Computed values

crystal & case & theory & remark & largest gap diameter with the least tightly bound molecule missing [Å] & fractional surface coverage by the molecules' van der Waals spheres & maximum pinhole diameter [Å] & average adsorbate height above the surface (to the top atom of each molecule) [Å] \\
\hline
bare TiN(100) surface & full inhibitor layer of phenol (bound by phenol → C6H5O* + ½ H2), 1.78 nm² supercell, coverage of 5.6 molecules/nm² & r2SCAN+rVV10 & its electronic state is in doubt & 1.2 & 1 & 0.0 & 6.7 \\
model ruthenium native oxide, disordered RuO2 on Ru(0001), OH density 3.8 per nm² & full inhibitor layer of pyridine (bound by pyridine → pyridine*), 1.57 nm² supercell, coverage of 1.9 molecules/nm² & r2SCAN+rVV10 & one more molecule would fit; one patch of a glass that a learned potential made & 7.8 & 0.42 & 6.2 & 4.4 \\